Calculated properties

monoclinic ZrO2 (P21/c), Hf on Zr's site next to N on O's site, charge +2, spin 1/2, on the O site with 3 Zr at a mean 2.09 Å, about C1 symmetry, nucleus: O with 3 Zr at 2.07 to 2.17 Å, 2.63 Å from the atom with the most spin by DD-PBE0 on HSE06 geometries => isotropic part of the ¹⁷O hyperfine tensor -4.53 MHz, A_dip(¹⁷O) (A∥ = A_iso + 2A_dip) -4.88 MHz, oxygen-17 quadrupole coupling constant (QCC) 0.59 MHz, spin density integrated over the atom's Voronoi cell 0.030 electrons
ferroelectric orthorhombic hafnium oxide, Ti-on-Hf substitution adjacent to H in an interstitial position (Ti_Hf–H_i), charge 0, spin 1/2, about C1 symmetry, nucleus: O with 1 H at 0.97 Å, 1 Ti at 2.15 Å and 2 Hf at 2.25 to 2.29 Å, 2.15 Å from the atom with the most spin by PBEsol on HSE06 geometries (remark: the electron may be partly the host's own) => isotropic part of the ¹⁷O hyperfine tensor 3.34 MHz, A_dip(¹⁷O) (A∥ = A_iso + 2A_dip) -1.26 MHz, oxygen-17 quadrupole coupling constant (QCC) -5.49 MHz, spin density integrated over the atom's Voronoi cell 0.009 electrons